formula; symmetry; case; theory; remark; net spin moment [μ_B/atom]
CrGaBr2F; P4/mmm, No. 123; ferromagnetic configuration; TASK; -; 0.80
vanadium(II) selenide (VSe); P6_3/mmc, No. 194; +1.6% [1-100] uniaxial strain; TM; not the ground state; 1.38